Computed values

the coincidence interface of Mo(110) with O-terminated α-quartz SiO2(0001) (surface cell ratio 17:6, misorientation 4.7°, ε1 = -0.9% and ε2 = -4.3% in SiO2) was studied in PBEsol (remark: not checked against measurements; an idealized interface; the partner is strained, as a thick film wouldn't be; the partner has distorted; the bare oxygen-rich face may have a lower form; its electronic or magnetic state is unsure), where its work of cleaving inside the Mo, leaving its interfacial layer attached equals 6.30 J/m².